DFT results

## trigonal MgZn5S2Te4 (P3m1, trigonal), external pressure of 6 GPa
DFT-PBEsol results
average volume per atom: 23 Å3/atom

## La3Te2S (C2/m)
hybrid DFT (HSE06) results
average volume per atom: 31 Å3/atom